Formula  Space group  Case  Functional  Remark  Result
CuNa2AsSe4  I-42m, #121  on the lattice of Na2CuAsS4  DFT (r2SCAN)  without LO-TO splitting  highest zone-center phonon frequency 313 cm⁻¹
ordered Sn0.375Si0.625  R3m, #160  at 2 GPa  hybrid DFT (HSE06)  -  calculated band gap 0.6 eV
AlNiCoTi  Pmmm, #47  -  DFT-PBEsol  -  density of states within about 0.2 eV of the Fermi level 0.786 states/eV per atom; mean Fermi velocity 3.348 10⁵ m/s
ZrTaSi  I4/mmm  -  PET-OMAD-S (machine-learned potential)  -  lowest optical phonon at the zone centre (negative if imaginary) 135.6 cm⁻¹
Cd2MgSe3  Cmc2_1, #36  +2% biaxial strain in the (001) plane  HISS  without LO-TO splitting  highest zone-center phonon frequency 272 cm⁻¹
Pt3SSe3Te2  P3m1, #156  -  HSE12s+SOC  -  density of states within about 0.2 eV of the Fermi level 0.160 states/eV per atom
Nb2TaN3  Cm, #8  -  PBEsol+DMFT  -  largest lasting moment of a d shell in the paramagnet 0.000 μB; largest instantaneous moment of a d shell 1.568 μB; mass enhancement of the quasiparticles 1.058
ZnNa2SiSe2S2  C2, #5  -  DFT-PBEsol  -  density 3.289 g/cm³; mean distance to the nearest neighbour 2.367 Å; lattice constant a 8.766 Å; lattice constant b 8.719 Å; lattice constant c 6.403 Å; β of the conventional cell 131.8 °
TiS  P6_3/mmc, #194  -3.6% uniaxial strain along [1-100], other dimensions held  vdW-DF2  -  lowest optical phonon at the zone centre (negative if imaginary) 214.2 cm⁻¹
ordered KLiCdSe1.5S0.5  C2, #5  on the lattice of Rb2Li2Cd2Se3S  DFT-PBEsol  -  static dielectric constant 16
AlInCu2OSe3  P1, #1  -  DFT (LDA)  -  volume 19 Å³ per atom
ordered PbSe0.8Te0.2  R-3m, #166  -1% biaxial strain in the (0001) plane  GFN1-xTB (tight binding)  -  lowest optical phonon at the zone centre (negative if imaginary) -60.75 cm⁻¹
InAl5As3Bi3  P3m1, #156  -  DFT-PBEsol  -  bulk modulus 52 GPa
PtPdTi6  Pm-3, #200  +0.75% biaxial strain in the (110) plane  DFT-PBEsol  -  lowest optical phonon at the zone centre (negative if imaginary) 123.4 cm⁻¹
BiTl  P4/mmm, #123  -  r2SCAN-L  -  volume 33 Å³ per atom
InRh2NbTa  Cmcm, #63  -  r2SCAN+rVV10  doubtful: it includes the strain energy of another functional's geometry  formation energy -0.4 eV per atom